Calculated properties

| Crystal | Symmetry | Case | Method | Result |
|---|---|---|---|---|
| Ba1 N4 Sn2 Sr1 | I-4 | uniaxial strain ε = -1% along [110] | PBEsol | strain energy 0.156 meV/atom; applied uniaxial stress (σ > 0 for tension) -0.286 GPa |
| Ag1 Mg1 Rb1 Te2 | I-4m2 | uniaxial strain ε = +0.5% along [001] | r2SCAN | strain energy 0.080 meV/atom; applied uniaxial stress (σ > 0 for tension) 0.154 GPa |
| As1 Ga2 P1 | P3m1 | ε_biax = +1% in the (0001) plane | PBEsol | strain energy 2.014 meV/atom; average in-plane normal stress (+ tensile, − compressive) 1.754 GPa |
| Hg2 Se1 Te3 Zn2 | P3m1 | ε_biax = -0.8% in the (10-10) plane | PET-MAD-S 1.6 (machine-learned potential) | strain energy 0.865 meV/atom; average in-plane normal stress (+ tensile, − compressive) -0.594 GPa |
| O8 Sc3 Y1 | Cm | ε_biax = -0.8% in the (010) plane | PBEsol | strain energy 1.102 meV/atom; average in-plane normal stress (+ tensile, − compressive) -1.994 GPa |
| Au2Ga2Te3Se | C2 | -2.4% biaxial strain in the (001) plane | PBEsol | strain energy 7.693 meV/atom; average in-plane normal stress (+ tensile, − compressive) -1.825 GPa |
| B2 Mn2 Rh1 | Cmmm | [010], [001] shear strain component = +3% | SevenNet-0 (machine-learned potential) | strain energy 0.826 meV/atom; shear stress τ 0.907 GPa |
| Ca1 O6 Sc2 Zr1 | R3 | [11-20], [0001] shear strain component = +3.6% | PBEsol | strain energy 3.551 meV/atom; shear stress τ 2.561 GPa |
| Be2 Mg1 S2 Se1 | Cc | uniaxial strain ε = +2.4% along [001] | r²SCAN+D4 | strain energy 3.272 meV/atom; applied uniaxial stress (σ > 0 for tension) 2.487 GPa |
| delafossite ScCuO2 | R-3m | -2.4% axial strain along [1-100] at fixed cross-section | rVV10 | strain energy 5.494 meV/atom; applied uniaxial stress (σ > 0 for tension) -5.215 GPa |
| beta-cristobalite silica | I-42d | [110], [001] shear strain component = +1.5% | r2SCAN | strain energy 0.484 meV/atom; shear stress τ 0.354 GPa |
| As1 Ga6 P2 Sb3 | P3m1 | +3.6% axial strain along [0001] at fixed cross-section | r2SCAN | strain energy 12.77 meV/atom; applied uniaxial stress (σ > 0 for tension) 4.448 GPa |
| Al1 In2 N4 Sc1 | R-3m | ε_biax = +1.2% in the (0001) plane | LDA | strain energy 4.461 meV/atom; average in-plane normal stress (+ tensile, − compressive) 5.593 GPa |
| Ir3 Mo1 | P63/mmc | ε_biax = +0.75% in the (0001) plane | PET-OMat-S (machine-learned potential) | strain energy 2.670 meV/atom; average in-plane normal stress (+ tensile, − compressive) 3.937 GPa |
| Au1 La1 Se2 | C2/m | ε_biax = -3% in the (001) plane | optB86b-vdW | strain energy 8.725 meV/atom; average in-plane normal stress (+ tensile, − compressive) -1.574 GPa |
| YSc2AlN4 | R-3m | -0.8% biaxial strain in the (10-10) plane | r2SCAN | strain energy 1.981 meV/atom; average in-plane normal stress (+ tensile, − compressive) -3.537 GPa |